Calculated properties

## hydroxylated ($\bar{1}$11) surface of monoclinic HfO$_{2}$ with 2.3 terminal and 2.3 bridging OH groups per nm², surface O atom (bonded to H and Hf, and to Si of the adsorbate; donating an H bond to O; 0.4 Å above the adsorbate-free surface's top heavy atom) beside reacted SiMe3(OMe) (split into C3H9Si (on O) and CH3O (on Hf)), coverage 0.76 per nm²
r2SCAN on r2SCAN+rVV10 geometries results
remark: other products may be lower
ground-state QTAIM charge of O: -1.51 e
atoms-in-molecules (AIM) charge on O with the core vacancy present and its charge counted: -0.92 e

## bare α-quartz SiO2(0001), closed by siloxane bridges, surface O atom (bonded to 2 Si; 2.2 Å below the surface's top heavy atom; one of 14 alike)
r2SCAN on r2SCAN+rVV10 geometries results
ground-state QTAIM charge of O: -1.62 e
atoms-in-molecules (AIM) charge on O with the core vacancy present and its charge counted: -0.91 e
max–min spread in initial-state O 1s chemical shifts among like atoms: 0.10 eV

## alpha-Al$_{2}$O$_{3}$, C interstitial ($\mathrm{C_{i}}$), charge +4
r2SCAN meta-GGA results
remark: metastable, as the same atoms form a lower defect
q$_{Bader}$(O) averaged over 4 atoms 1.4 Å from the defect center: -1.41 e
q$_{Bader}$(Al) averaged over 2 atoms 2.2 Å from the defect center: 2.49 e
Q_Al (Bader, single atom at r = 2.3 Å from the defect centre): 2.50 e
Q_Al (Bader, single atom at r = 2.7 Å from the defect centre): 2.50 e
Q_O (Bader, single atom at r = 2.8 Å from the defect centre): -1.66 e
Q_Al (Bader, single atom at r = 2.9 Å from the defect centre): 2.51 e

## monoclinic InGaZnO$_{4}$ (P2/m, monoclinic), N–Si defect pair ($\mathrm{N_{O}}$–$\mathrm{Si_{Ga}}$), Ga and Zn ordered in rows, charge +2, on the O site with 2 Ga at 1.90 Å and 2 Zn at 1.99 to 2.34 Å, atom: O with 1 N at 1.59 Å, 1 Si at 1.82 Å and 1 In at 2.24 Å, 1.6 Å from the defect
r2SCAN meta-GGA results
O Bader charge q (ground state): -1.00 e
shift in the QTAIM atomic charge of O from its value in the defect-free crystal: 0.30 e